First-principles data

[PBE+D3(BJ)] InTe in R3m, sheet, 3 layers (remark: doubtful): valence band maximum below the vacuum level = 4.89 eV
[r2SCAN] ordered Sn0.5Ge0.5 in Pmna, (100) surface plane, slab thickness 8.6 Å, H-passivated: valence band maximum below the vacuum level = 4.60 eV
[HSE06@PBE] Al2InGaO6 in P-3m1, (10-10) surface plane, 10.9 Å thick film: valence band maximum below the vacuum level = 7.10 eV
[HSE06@PBE] Li2O in Fm-3m, (111) surface, 5.3 Å film: valence band maximum below the vacuum level = 5.22 eV